First-principles data

Q: What does r²SCAN give for Pt₂TiSi (Cmcm, #63)?
A: The stiffness coefficient c44 is 63.9 GPa, the stiffness coefficient c55 is 91.0 GPa and the stiffness coefficient c66 is 61.3 GPa.

Task: estimate the r²SCAN result for NiIn₅ (Pmma, #51).
Answer: stiffness coefficient c11 96.2 GPa, stiffness coefficient c12 39.5 GPa, stiffness coefficient c13 49.0 GPa, stiffness coefficient c22 87.0 GPa, stiffness coefficient c23 43.7 GPa and stiffness coefficient c33 95.7 GPa

Q: What does r²SCAN give for CoZr₆Cl₁₅ (Im-3m, #229)?
A: The stiffness coefficient c11 is 73.3 GPa, the stiffness coefficient c12 is 12.8 GPa and the stiffness coefficient c44 is 16.5 GPa.

Task: estimate the r²SCAN+rVV10 result for CaMg5(CO3)(PO4)3(OH) (P-1).
Answer: stiffness coefficient c45 7.5 GPa, stiffness coefficient c46 -1.8 GPa and stiffness coefficient c56 -0.8 GPa

Q: What does r²SCAN give for Zr4CoNi3 (Pmm2)?
A: The stiffness coefficient c44 is 79.2 GPa, the stiffness coefficient c55 is 6.5 GPa and the stiffness coefficient c66 is 67.2 GPa.

Q: What does r²SCAN give for Ta₂S (Pbcm, #57)?
A: The stiffness coefficient c44 is 56.9 GPa, the stiffness coefficient c55 is 76.5 GPa and the stiffness coefficient c66 is 75.5 GPa.

Task: estimate the r²SCAN+rVV10 result for MgCd₃Te₄ (Amm2, #38).
Answer: stiffness coefficient c11 63.6 GPa, stiffness coefficient c12 25.1 GPa, stiffness coefficient c13 36.3 GPa, stiffness coefficient c22 63.1 GPa, stiffness coefficient c23 36.2 GPa and stiffness coefficient c33 51.8 GPa

Task: estimate the r²SCAN+rVV10 result for CsLa2CuSe4 (Cmcm).
Answer: stiffness coefficient c44 18.5 GPa, stiffness coefficient c55 22.4 GPa and stiffness coefficient c66 34.2 GPa

Q: What does r²SCAN give for NiRu₃P₈ (P2/m, #10)?
A: The stiffness coefficient c11 is 367 GPa, the stiffness coefficient c12 is 155 GPa, the stiffness coefficient c13 is 93.8 GPa, the stiffness coefficient c22 is 242 GPa, the stiffness coefficient c23 is 72.1 GPa and the stiffness coefficient c33 is 443 GPa.

Task: estimate the r²SCAN+rVV10 result for Sb₃AsTe₆ (P2₁/m, #11).
Answer: stiffness coefficient c44 1.7 GPa, stiffness coefficient c55 11.5 GPa, stiffness coefficient c66 22.0 GPa, stiffness coefficient c15 5.6 GPa, stiffness coefficient c25 2.5 GPa and stiffness coefficient c35 -4.7 GPa

Q: What does r²SCAN+rVV10 give for Ba6TeSe5 (C2/m)?
A: The stiffness coefficient c46 is 11.5 GPa.

Task: estimate the r²SCAN result for BaAg₂SiSeS₃ (P1, #1).
Answer: stiffness coefficient c45 1.7 GPa, stiffness coefficient c46 2.4 GPa and stiffness coefficient c56 -4.4 GPa

Task: estimate the r²SCAN+rVV10 result for Ag₂GaSe₃ (Cc, #9).
Answer: stiffness coefficient c44 3.7 GPa, stiffness coefficient c55 10.6 GPa, stiffness coefficient c66 11.2 GPa, stiffness coefficient c15 6.2 GPa, stiffness coefficient c25 -4.0 GPa and stiffness coefficient c35 -0.3 GPa

Q: What does r²SCAN give for Ca₃IrO₆ (R-3, #148)?
A: The stiffness coefficient c15 is 5.3 GPa.

Task: estimate the r²SCAN result for BaGa₇ (C2/m, #12) (remark: elastically unstable).
Answer: stiffness coefficient c11 85.1 GPa, stiffness coefficient c12 33.6 GPa, stiffness coefficient c13 40.0 GPa, stiffness coefficient c22 105 GPa, stiffness coefficient c23 39.0 GPa and stiffness coefficient c33 52.8 GPa

Q: What does r²SCAN give for Cu2PdAsSe4 (I-4)?
A: The stiffness coefficient c16 is 3.3 GPa.

Q: What does r²SCAN+rVV10 give for Ba₃Pt₂Zn₂As₄ (P-3m1, #164)?
A: The stiffness coefficient c11 is 131 GPa, the stiffness coefficient c12 is 61.9 GPa, the stiffness coefficient c13 is 37.6 GPa, the stiffness coefficient c33 is 110 GPa, the stiffness coefficient c44 is 28.5 GPa and the stiffness coefficient c14 is -5.0 GPa.

Task: estimate the r²SCAN result for Au3In2Sb2 (C2/m).
Answer: stiffness coefficient c44 18.8 GPa, stiffness coefficient c55 26.7 GPa, stiffness coefficient c66 17.9 GPa, stiffness coefficient c15 -10.5 GPa, stiffness coefficient c25 0.3 GPa and stiffness coefficient c35 0.4 GPa

Q: What does r²SCAN give for BaLa₃Ru (Pmmm, #47)?
A: The stiffness coefficient c11 is 45.1 GPa, the stiffness coefficient c12 is 19.1 GPa, the stiffness coefficient c13 is 9.4 GPa, the stiffness coefficient c22 is 51.4 GPa, the stiffness coefficient c23 is 10.3 GPa and the stiffness coefficient c33 is 25.4 GPa.

Q: What does r²SCAN give for NiAlS₂ (I2₁2₁2₁, #24)?
A: The stiffness coefficient c44 is 30.9 GPa, the stiffness coefficient c55 is 55.2 GPa and the stiffness coefficient c66 is 52.6 GPa.

Q: What does r²SCAN+rVV10 give for C₆H₁₀Cu₄I₄N₈S₂ (P-1, #2)?
A: The stiffness coefficient c24 is -0.5 GPa, the stiffness coefficient c25 is -1.5 GPa, the stiffness coefficient c26 is 0.9 GPa, the stiffness coefficient c34 is 4.3 GPa, the stiffness coefficient c35 is -1.3 GPa and the stiffness coefficient c36 is 1.7 GPa.

Q: What does r²SCAN+U give for ZnCoO(PO₄) (P-1, #2)?
A: The stiffness coefficient c11 is 197 GPa, the stiffness coefficient c12 is 76.0 GPa, the stiffness coefficient c13 is 83.8 GPa, the stiffness coefficient c22 is 187 GPa, the stiffness coefficient c23 is 88.5 GPa and the stiffness coefficient c33 is 205 GPa.

Task: estimate the r²SCAN result for Ag₂ZnGa₃ (C2/m, #12).
Answer: stiffness coefficient c46 -9.3 GPa

Q: What does r²SCAN give for Ca₂Pt₄AgSn₃ (P-4m2, #115) (remark: elastically unstable)?
A: The stiffness coefficient c11 is 97.1 GPa, the stiffness coefficient c12 is 74.2 GPa, the stiffness coefficient c13 is 110 GPa, the stiffness coefficient c33 is 153 GPa, the stiffness coefficient c44 is 23.4 GPa and the stiffness coefficient c66 is -5.1 GPa.

Q: What does r²SCAN give for orthorhombic perovskite copper selenite?
A: The stiffness coefficient c11 is 100 GPa, the stiffness coefficient c12 is 40.6 GPa, the stiffness coefficient c13 is 7.3 GPa, the stiffness coefficient c22 is 143 GPa, the stiffness coefficient c23 is 54.3 GPa and the stiffness coefficient c33 is 95.5 GPa.

Q: What does r²SCAN give for Ta6Mn5Fe (Immm)?
A: The stiffness coefficient c11 is 388 GPa, the stiffness coefficient c12 is 141 GPa, the stiffness coefficient c13 is 204 GPa, the stiffness coefficient c22 is 464 GPa, the stiffness coefficient c23 is 142 GPa and the stiffness coefficient c33 is 389 GPa.

Q: What does r²SCAN give for MgMnHfS₄ (Imma, #74)?
A: The stiffness coefficient c44 is 35.4 GPa, the stiffness coefficient c55 is 35.4 GPa and the stiffness coefficient c66 is 13.8 GPa.

Q: What does r²SCAN give for Mn3ZnC (Pm-3m)?
A: The stiffness coefficient c11 is 266 GPa, the stiffness coefficient c12 is 47.1 GPa and the stiffness coefficient c44 is 82.6 GPa.

Q: What does r²SCAN give for Ca₂Mn₂As₂N (I4/mmm, #139)?
A: The stiffness coefficient c11 is 156 GPa, the stiffness coefficient c12 is 65.6 GPa, the stiffness coefficient c13 is 25.9 GPa, the stiffness coefficient c33 is 138 GPa, the stiffness coefficient c44 is 30.8 GPa and the stiffness coefficient c66 is 80.2 GPa.

Task: estimate the r²SCAN result for BiPdSbO₆ (P-31c, #163).
Answer: stiffness coefficient c11 273 GPa, stiffness coefficient c12 132 GPa, stiffness coefficient c13 109 GPa, stiffness coefficient c33 169 GPa, stiffness coefficient c44 75.1 GPa and stiffness coefficient c15 15.9 GPa

Task: estimate the r²SCAN result for Ag₅VO₄F₂ (Amm2, #38) (remark: elastically unstable).
Answer: stiffness coefficient c11 146 GPa, stiffness coefficient c12 59.2 GPa, stiffness coefficient c13 81.2 GPa, stiffness coefficient c22 65.8 GPa, stiffness coefficient c23 58.5 GPa and stiffness coefficient c33 103 GPa

Task: estimate the r²SCAN+U result for Sr₆ScCr(BO₃)₆ (R-3, #148).
Answer: stiffness coefficient c15 10.5 GPa